DFT results

According to r2SCAN meta-GGA, La2Mg4IrCu in Amm2 has an interband ε2 (0.5 eV) of 64, an interband ε2 (0.75 eV) of 44, an interband ε2 (1 eV) of 30, an interband ε2 (1.25 eV) of 28, an interband ε2 (1.5 eV) of 25 and an interband ε2 (2 eV) of 21.

According to r2SCAN meta-GGA, Mo9Se11 in P63/m has an interband ε2 (0.5 eV) of 28, an interband ε2 (0.75 eV) of 12, an interband ε2 (1 eV) of 7.3, an interband ε2 (1.25 eV) of 8.3, an interband ε2 (1.5 eV) of 6.9 and an interband ε2 (2 eV) of 8.6.